BaAs2Te2Se6 (space group P-1), (110) facet, film 4.3 angstroms in thickness by HSEsol → electron affinity (EA) 3.29 eV
Ta2Ni3Zn (space group P63/mmc) by HSEsol → near-Fermi-level density of states (DOS, window half-width ≈ 0.4 eV) 0.776 states/eV per atom
ScSe2, Zr_{Sc} in a sheet, 1 out of 12 by SOGGA → ionisation energy 5.41 eV
CaHCl2 (space group P-1), Te substituting for Cl (site 1 of 2), 1 in 20 by HSE06 → lattice parameter along the a axis 4.131 angstrom, cell length b 7.185 angstrom, c 9.932 angstrom, average bond length at the dopant site (3 nearest neighbors) 3.248 angstrom, change in average atomic volume 6.137 %
Cu3SbTe4 (space group I-42m), (100) surface, 9.0 Å film by r²SCAN → mean NN distance 2.559 angstrom, height difference between the highest and lowest nuclei in the film 8.912 angstrom, shortest nearest-neighbor distance 2.487 angstrom
HfTiMoCu (space group P4mm), neutral V_{Mo}, cell size N_atoms = 32 by optPBE-vdW → near-Fermi-level density of states (DOS, window half-width ≈ 0.4 eV) 0.964 states/eV per atom
UFe2Si2 (space group I4/mmm), (100) facet, film 7.8 angstroms in thickness by LDA (remark: doubtful) → near-Fermi-level density of states (DOS, window half-width ≈ 0.2 eV) 1.435 states/eV per atom, spin polarization ratio near the Fermi energy 39.31 %, largest local magnetic moment (spin contribution) 1.342 Bohr magnetons
CrNi5 (space group Amm2) by GGA-PBEsol → lattice parameter along the a axis 3.996 angstrom, cell length b 2.446 angstrom, c 12.81 angstrom, ρ 9.165 g cm⁻³, mean NN distance 2.424 angstrom, average distance d_avg from Ni to the 12 nearest atoms 2.454 angstrom
Co5Ag2Cu (space group P3m1) by MACE-MPA-0 (machine-learned potential) → VRH shear modulus G 53.50 GPa, isotropic Young's modulus in the Voigt–Reuss–Hill (VRH) scheme 142.5 GPa, elastic constant C11 252.4 GPa, elastic constant C12 132.2 GPa, elastic constant C13 72.31 GPa, elastic constant C33 226.1 GPa
YLuLa6O2 (space group Pmma) by GGA-PBEsol → volume per atom 26.2 Å^3/atom
HgSnAs2 (space group I-42d) by CAM-B3LYP (remark: doubtful) → computed largest spacing between adjacent energy levels near the Fermi level 1.039 eV, computed E_LUMO − E_HOMO 1.039 eV
TaNi2Zn (space group P4/mmm) by r²SCAN → volume per atom 12.8 Å^3/atom